## Cd2HgZn2S5 (space group #160)
DFT-PBE results
elastic stiffness constant C13: 38.96 GPa
elastic stiffness constant C33: 106.4 GPa
elastic stiffness constant C44: 17.96 GPa
νH: 0.339
isotropic aggregate VP: 4.119 km/s
aggregate shear-wave velocity VS: 2.031 km/s

## MoSeTe (space group #160)
PBE+D3(BJ) results
elastic stiffness constant C13: 21.11 GPa
elastic stiffness constant C33: 61.48 GPa
elastic stiffness constant C44: 23.91 GPa
νH: 0.217

## HfMoN2 (space group #187)
DFT-PBEsol results
elastic stiffness constant C13: 174.2 GPa
elastic stiffness constant C33: 669.5 GPa
elastic stiffness constant C44: 194.4 GPa
νH: 0.241
isotropic aggregate VP: 7.010 km/s
aggregate shear-wave velocity VS: 4.092 km/s

## Mg2CdZnO4 (space group #99)
DFT-PBEsol results
elastic stiffness constant C13: 119.5 GPa
elastic stiffness constant C33: 202.5 GPa
elastic stiffness constant C44: 76.43 GPa

## Cd2HgSe2S (space group #156)
DFT-PBEsol results
remark: doubtful
elastic stiffness constant C13: 39.15 GPa
elastic stiffness constant C33: 85.82 GPa
elastic stiffness constant C44: 13.47 GPa

## Mg2CdZn3O6 (space group #156)
DFT-PBEsol results
elastic stiffness constant C13: 107.7 GPa
elastic stiffness constant C33: 298.7 GPa
elastic stiffness constant C44: 63.02 GPa

## ScInO3 (space group #148)
r2SCAN+rVV10 results
elastic stiffness constant C13: 123.5 GPa
elastic stiffness constant C33: 248.6 GPa
elastic stiffness constant C44: 78.83 GPa
νH: 0.317
isotropic aggregate VP: 7.149 km/s
aggregate shear-wave velocity VS: 3.700 km/s

## ZrPI (space group #156)
PBE+D3(BJ) results
elastic stiffness constant C13: 8.39 GPa
elastic stiffness constant C33: 50.66 GPa
elastic stiffness constant C44: 14.91 GPa
νH: 0.205

## ordered LiCl0.75Br0.25 (space group #166)
DFT-PBEsol results
elastic stiffness constant C13: 17.47 GPa
elastic stiffness constant C33: 62.41 GPa
elastic stiffness constant C44: 24.62 GPa
νH: 0.207
isotropic aggregate VP: 5.027 km/s
aggregate shear-wave velocity VS: 3.057 km/s

## MgCdZn2S4 (space group #160)
DFT-PBEsol results
elastic stiffness constant C13: 46.19 GPa
elastic stiffness constant C33: 118.5 GPa
elastic stiffness constant C44: 19.80 GPa
νH: 0.344
isotropic aggregate VP: 5.066 km/s
aggregate shear-wave velocity VS: 2.467 km/s

## ScInAlN3 (space group #156)
DFT-PBEsol results
elastic stiffness constant C13: 99.82 GPa
elastic stiffness constant C33: 439.1 GPa
elastic stiffness constant C44: 112.4 GPa
νH: 0.251
isotropic aggregate VP: 8.044 km/s
aggregate shear-wave velocity VS: 4.639 km/s

## ordered In0.5Ga0.5Se (space group #186)
PBE+D3(BJ) results
elastic stiffness constant C13: 11.17 GPa
elastic stiffness constant C33: 38.32 GPa
elastic stiffness constant C44: 8.98 GPa
νH: 0.262

## TaNbRu2 (space group P4/mmm)
DFT-PBE results
elastic stiffness constant C13: 177.4 GPa
elastic stiffness constant C33: 334.5 GPa
elastic stiffness constant C44: 73.49 GPa

## ordered AlP0.75As0.25 (space group #160)
DFT-PBE results
elastic stiffness constant C13: 39.56 GPa
elastic stiffness constant C33: 156.5 GPa
elastic stiffness constant C44: 39.85 GPa
νH: 0.259
hardness (Vickers, empirical estimate): 6.824 GPa
isotropic aggregate VP: 7.221 km/s

## ordered W0.5Mo0.5Sb (space group #187)
DFT-PBE results
elastic stiffness constant C13: 137.4 GPa
elastic stiffness constant C33: 279.4 GPa
elastic stiffness constant C44: 126.8 GPa
νH: 0.286
isotropic aggregate VP: 4.737 km/s
aggregate shear-wave velocity VS: 2.592 km/s

## CdZn4S4Se (space group #160)
DFT-PBE results
elastic stiffness constant C13: 37.18 GPa
elastic stiffness constant C33: 123.2 GPa
elastic stiffness constant C44: 21.94 GPa

## PbSi3C4 (space group P3m1)
DFT-PBEsol results
elastic stiffness constant C13: 60.42 GPa
elastic stiffness constant C33: 443.4 GPa
elastic stiffness constant C44: 103.4 GPa
νH: 0.207
isotropic aggregate VP: 7.786 km/s
aggregate shear-wave velocity VS: 4.731 km/s

## TaMoC2 (space group #187)
DFT (LDA) results
elastic stiffness constant C13: 176.4 GPa
elastic stiffness constant C33: 855.6 GPa
elastic stiffness constant C44: 175.7 GPa

## ScAlO3 (space group #161)
DFT-PBE results
elastic stiffness constant C13: 89.76 GPa
elastic stiffness constant C33: 249.2 GPa
elastic stiffness constant C44: 95.89 GPa
νH: 0.267
isotropic aggregate VP: 8.839 km/s
aggregate shear-wave velocity VS: 4.980 km/s
experiment: ScAlO3 (perovskite, Pnma): longitudinal speed of sound 10.08 km/s (isotropic aggregate value), transverse speed of sound 5.72 km/s (isotropic aggregate value)

## ordered W0.5Mo0.5N (space group #156)
DFT-PBEsol results
elastic stiffness constant C13: 252.0 GPa
elastic stiffness constant C33: 685.0 GPa
elastic stiffness constant C44: 49.47 GPa

## Sb2STe2 (space group #160)
PBE+D3(BJ) results
elastic stiffness constant C13: 27.81 GPa
elastic stiffness constant C33: 50.14 GPa
elastic stiffness constant C44: 35.97 GPa

## NbMoN2 (space group #187)
DFT-PBEsol results
elastic stiffness constant C13: 215.5 GPa
elastic stiffness constant C33: 637.7 GPa
elastic stiffness constant C44: 110.8 GPa

## ordered AlP0.5As0.5 (space group #160)
DFT-PBEsol results
elastic stiffness constant C13: 42.11 GPa
elastic stiffness constant C33: 153.4 GPa
elastic stiffness constant C44: 37.61 GPa

## Zn2PI (space group #160)
PBE+D3(BJ) results
elastic stiffness constant C13: 9.74 GPa
elastic stiffness constant C33: 44.13 GPa
elastic stiffness constant C44: 3.13 GPa

## Na4BaS2I2 (space group #123)
DFT-PBEsol results
elastic stiffness constant C13: 12.73 GPa
elastic stiffness constant C33: 25.82 GPa
elastic stiffness constant C44: 5.39 GPa
νH: 0.334

## Mg2SnSiN4 (space group #82)
DFT-PBEsol results
elastic stiffness constant C13: 131.2 GPa
elastic stiffness constant C33: 185.5 GPa
elastic stiffness constant C44: 124.3 GPa

## Y2ScInN4 (space group #99)
DFT-PBEsol results
elastic stiffness constant C13: 112.9 GPa
elastic stiffness constant C33: 297.3 GPa
elastic stiffness constant C44: 99.08 GPa
νH: 0.245
isotropic aggregate VP: 7.148 km/s
aggregate shear-wave velocity VS: 4.152 km/s

## Hf2N2ClBr (space group #160)
PBE+D3(BJ) results
elastic stiffness constant C13: 15.66 GPa
elastic stiffness constant C33: 46.17 GPa
elastic stiffness constant C44: 9.91 GPa
νH: 0.301

## Ti2NBr (space group P-6m2)
DFT-PBE results
elastic stiffness constant C13: 47.18 GPa
elastic stiffness constant C33: 267.6 GPa
elastic stiffness constant C44: 62.44 GPa
νH: 0.220
isotropic aggregate VP: 6.495 km/s
aggregate shear-wave velocity VS: 3.894 km/s

## ordered Hf0.5Ti0.5N (space group #187)
DFT-PBEsol results
elastic stiffness constant C13: 130.4 GPa
elastic stiffness constant C33: 607.6 GPa
elastic stiffness constant C44: 109.1 GPa
νH: 0.261
isotropic aggregate VP: 6.966 km/s
aggregate shear-wave velocity VS: 3.962 km/s

## CoAl2 (space group #139)
DFT-PBEsol results
elastic stiffness constant C13: 117.9 GPa
elastic stiffness constant C33: 209.8 GPa
elastic stiffness constant C44: 148.1 GPa
νH: 0.296

## Zn3SSeTe (space group #156)
DFT-PBEsol results
elastic stiffness constant C13: 37.54 GPa
elastic stiffness constant C33: 117.4 GPa
elastic stiffness constant C44: 24.16 GPa